First-principles data

Calculations on gaseous CF3C≡CH⁺ (doublet, cation of: 3,3,3-trifluoropropyne) with ωB97X-D3(BJ) yield a ZPVE of 0.883 eV, a lowest harmonic wavenumber ν̃_min of 141 1/cm and a highest ν$_{harm}$ of 3320 1/cm.

With ωB97X-D3(BJ), we obtain for gaseous Hf(OMe)4(NCMe)⁺ (doublet, cation of: (acetonitrile)tetramethoxohafnium) a ZPVE of 5.765 eV.

Calculations on gaseous GaBr3(OMe2) (name: tribromo(dimethyl ether)gallium) with ωB97X-D3(BJ) yield a ZPVE of 2.338 eV.

Calculations on gaseous TiF3 (name: titanium trifluoride) with ωB97X-D3(BJ) yield a ZPVE of 0.164 eV.

With ωB97X-D3(BJ), we obtain for gaseous Ir(SiH3)(CO)⁺ (doublet, rearranged, cation of: carbonyl(silyl)iridium) a ZPVE of 0.900 eV, a lowest harmonic wavenumber ν̃_min of 104 1/cm and a highest ν$_{harm}$ of 2292 1/cm.

With ωB97X-D3(BJ), we obtain for gaseous GaH(OMe)⁺ (singlet, cation of: hydrido(methoxo)gallium) a ZPVE of 1.334 eV, a lowest harmonic wavenumber ν̃_min of 33 1/cm and a highest ν$_{harm}$ of 3205 1/cm.

Calculations on gaseous BMe2(SiCl3)⁺ (doublet, cation of: dimethyl(trichlorosilyl)borane) with ωB97X-D3(BJ) yield a ZPVE of 2.231 eV.

With ωB97X-D3(BJ), we obtain for gaseous In(acac)3⁺ (doublet, cation of: tris(acetylacetonato)indium) a ZPVE of 9.215 eV.

With ωB97X-D3(BJ), we obtain for gaseous ZrMe4 (name: tetramethylzirconium) a ZPVE of 3.694 eV.

With ωB97X-D3(BJ), we obtain for gaseous GeMe(NMe2)⁺ (doublet, cation of: (dimethylamido)(methyl)germanium) a ZPVE of 3.251 eV.

Calculations on gaseous InH(NH2)⁻ (singlet, anion of: amidohydridoindium) with ωB97X-D3(BJ) (remark: a structure keeps a stray imaginary mode) yield a ZPVE of 0.740 eV and a highest ν$_{harm}$ of 3649 1/cm.

With ωB97X-D3(BJ), we obtain for gaseous SOBr⁻ (triplet, anion of: bromooxosulfur) (remark: a ground state's spin is unsure) a ZPVE of 0.087 eV.

Calculations on gaseous SnMeBr (name: bromo(methyl)tin) with ωB97X-D3(BJ) yield a ZPVE of 0.977 eV, a lowest harmonic wavenumber ν̃_min of 85 1/cm and a highest ν$_{harm}$ of 3155 1/cm.

With ωB97X-D3(BJ), we obtain for gaseous Ga(iPr)2 (name: diisopropylgallium) a ZPVE of 5.064 eV.

With ωB97X-D3(BJ), we obtain for gaseous In(NH2)2 (name: diamidoindium) a ZPVE of 1.337 eV, a lowest harmonic wavenumber ν̃_min of 126 1/cm and a highest ν$_{harm}$ of 3643 1/cm.

Calculations on gaseous SiCl(NH2)2⁻ (singlet, anion of: diamidochlorosilicon) with ωB97X-D3(BJ) yield a ZPVE of 1.440 eV, a lowest harmonic wavenumber ν̃_min of 154 1/cm and a highest ν$_{harm}$ of 3617 1/cm.

Calculations on gaseous OsMe4⁺ (doublet, cation of: tetramethylosmium) with ωB97X-D3(BJ) yield a ZPVE of 3.915 eV.

With ωB97X-D3(BJ), we obtain for gaseous Mo(C4H6)(CO) (name: (butadiene)(carbonyl)molybdenum) a ZPVE of 2.616 eV.

With ωB97X-D3(BJ), we obtain for gaseous Mo(NtBu)(NMe2)2⁻ (doublet, anion of: (tert-butylimido)bis(dimethylamido)molybdenum) a ZPVE of 7.829 eV.

With ωB97X-D3(BJ), we obtain for gaseous CdCl⁺ (singlet, cation of: cadmium monochloride) a ZPVE of 0.025 eV and a vibrational frequency (harmonic) of 410 1/cm.

With ωB97X-D3(BJ), we obtain for gaseous RuO3⁺ (doublet, cation of: ruthenium trioxide) a ZPVE of 0.250 eV.

With ωB97X-D3(BJ), we obtain for gaseous MnI2 (name: manganese diiodide) a ZPVE of 0.038 eV.

With ωB97X-D3(BJ), we obtain for gaseous Zn(SiMe3)2⁺ (doublet, cation of: bis(trimethylsilyl)zinc) a ZPVE of 6.085 eV.

With ωB97X-D3(BJ), we obtain for gaseous Si(OEt)2⁻ (doublet, anion of: diethoxosilicon) (remark: more diffuse functions might bind the anion more; the ion is at best metastable) a ZPVE of 3.820 eV.

With ωB97X-D3(BJ), we obtain for gaseous La(iPrCp)2 (name: bis(isopropylcyclopentadienyl)lanthanum) a ZPVE of 9.198 eV.

Calculations on gaseous ReF (name: rhenium monofluoride) with ωB97X-D3(BJ) (remark: a ground state's spin is unsure) yield a ZPVE of 0.043 eV and a vibrational frequency (harmonic) of 697 1/cm.

With ωB97X-D3(BJ), we obtain for gaseous Ga(NEtMe)3⁺ (doublet, cation of: tris(ethylmethylamido)gallium) a ZPVE of 9.056 eV.

Calculations on gaseous In(NMe2)3⁺ (doublet, cation of: tris(dimethylamido)indium) with ωB97X-D3(BJ) yield a ZPVE of 6.674 eV.

Calculations on gaseous HOCO⁺ (singlet, cation of: hydroxyformyl radical) with ωB97X-D3(BJ) yield a ZPVE of 0.591 eV.

Calculations on gaseous Cr(OH)2⁺ (quartet, cation of: dihydroxochromium) with ωB97X-D3(BJ) yield a ZPVE of 0.713 eV, a lowest harmonic wavenumber ν̃_min of 126 1/cm and a highest ν$_{harm}$ of 3826 1/cm.

Calculations on gaseous TiCl2Br2 (name: dibromodichlorotitanium) with ωB97X-D3(BJ) yield a ZPVE of 0.141 eV, a lowest harmonic wavenumber ν̃_min of 83 1/cm and a highest ν$_{harm}$ of 521 1/cm.

With ωB97X-D3(BJ), we obtain for gaseous CoCp(OH2)⁻ (doublet, rearranged, anion of: aqua(cyclopentadienyl)cobalt) a ZPVE of 2.836 eV.